Simulation summary

Calculations on Ca2LaScS4 in P2/m with r2SCAN yield an ε″ (interband, 3 eV) of 0.72 and an ε″ (interband, 5 eV) of 5.0.
With r2SCAN, we obtain for the Ca-Ni-Cu-Ga compound CaNi$_{2}$CuGa$_{4}$ in R$\bar{3}$m an ε″ (interband, 0.5 eV) of 43, an ε″ (interband, 0.75 eV) of 31, an ε″ (interband, 1 eV) of 26, an ε″ (interband, 1.25 eV) of 22, an ε″ (interband, 1.5 eV) of 12 and an ε″ (interband, 2 eV) of 11.